Computed values

YTiPdCu (F-43m)
functional: r2SCAN+SOC
remark: doubtful: the run may have ended in a false, metastable or unconverged electronic or spin state
net magnetic moment: 0.0 μB per atom

MoRh2Al (I4/mmm)
functional: LDA
net magnetic moment: 0.0 μB per atom